Calculated properties

Rhodium substituting for phosphorus (Rh_P) in chalcopyrite-type CuPN2 (6.25% Rh doping) was studied in DFT-HSE06, where its calculated widest gap near the Fermi level equals 1.601 eV and its calculated gap between filled and empty levels equals 1.570 eV.